Calculated properties

Calculations on a Si atom (bonded to H and 3 Cl, and to O of the surface) of intact adsorbed SiHCl3 on hydroxylated wurtzite ZnO(0001), with 5.6 bridging OH per nm² (coverage 0.92 per nm²) with r2SCAN ΔSCF on r2SCAN+rVV10 geometries (remark: not checked against measurements; the slab has an unscreened polarization field; at best metastable, as a reacted form is lower; a bond of the surface opens) yield a Si 2p3/2 XPS chemical shift with respect to Si bound to H and 3 Cl in gas-phase SiHCl3 of -3.40 eV, a Si 2p3/2 initial-state CLS relative to the Si bonded to H and 3 Cl in the free SiHCl3 molecule of -1.97 eV and a final-state component of the Si 2p3/2 core-level shift (CLS) vs. Si bonded to H and 3 Cl in gas-phase SiHCl3 of -1.43 eV. With RPBE ΔSCF on r2SCAN+rVV10 geometries, we obtain for a Si atom (in a molecule with no bond to the surface; bonded to 2 N and 2 C) of intact adsorbed SiMe2(NMe2)2 on Ru(0001), with a full layer of H in fcc hollows (coverage 0.99 per nm²) (remark: not checked against measurements; at best metastable, as a reacted form is lower; the hole is probably overscreened in this small cell) a core-level Si 2p3/2 binding-energy shift (relative to Si bonded to 2 N and 2 C in gaseous SiMe2(NMe2)2, after adding the adsorbate-free surface's work function) of -0.31 eV. With r2SCAN ΔSCF on r2SCAN+rVV10 geometries, we obtain for a Si atom (bonded to 3 H and N, and to N of the surface) of intact adsorbed SiH3(NMe2) on bare AlN (10-10) substrate (adsorbed at a surface density of 1.08 × 10¹⁴ per cm²) (remark: not checked against measurements; at best metastable, as a reacted form is lower) a core-level Si 2p3/2 binding-energy shift (relative to Si bonded to 3 H and N in gaseous SiH3(NMe2)) of -0.57 eV, an initial-state part of the Si 2p3/2 shift (relative to Si bonded to 3 H and N in gaseous SiH3(NMe2)) of 1.23 eV and a final-state (screening) part of the Si 2p3/2 shift (relative to Si bonded to 3 H and N in gaseous SiH3(NMe2)) of -1.80 eV. With r2SCAN ΔSCF on r2SCAN+rVV10 geometries, we obtain for a Si atom (bonded to 3 H and Si) of intact adsorbed Si2H6 on clean (-111)-oriented monoclinic HfO2 surface (adsorbed at a surface density of 0.76 × 10¹⁴ per cm²) (remark: not checked against measurements; at best metastable, as a reacted form is lower) a Si 2p3/2 XPS chemical shift referenced to the Si atom bonded to Si and 3 H in the free Si2H6 molecule of -1.71 eV, an initial-state contribution to the Si 2p3/2 core-level shift relative to Si bonded to 3 H and Si in gas-phase Si2H6 of -0.20 eV and a Si 2p3/2 final-state shift vs. Si with 3 H and one Si as nearest neighbors in Si2H6 vapor of -1.51 eV.